Calculated properties

An ordered monolayer of the carboxylic acid C19H38O2 (R-COOH → RCOO* + ½ H2, R = octadecyl) on bare W(110) (4.04 molecules per nm², 2 per cell) was studied in rev-vdW-DF2 (remark: this kind of calculation missed its lab check; such tilts were far too large), where its average inclination of the tails to the substrate normal equals 47.5 °.

Within hybrid DFT (HSE06), an O vacancy near the interface of SiO2 on the polar faces of GaN (0.7 Å into the amorphous SiO2 from interface 1, the Ga face, (0001), of GaN against SiO2, total charge +1, reaction: H in the O vacancy → the vacancy + H on a nearby anion) (remark: one path at one site in one model; not checked against measurements) is found to have an energy barrier from the initial state to the transition state of 2.27 eV, a reverse activation energy of 1.69 eV and a total-energy change from initial to final state of 0.58 eV.